Computed values

DFT (PBEsol) gives ScAu2AgGa2 [P-3m1] a minimum optical phonon frequency ω_min at the Γ point (imaginary modes negative) of 34.79 cm⁻¹.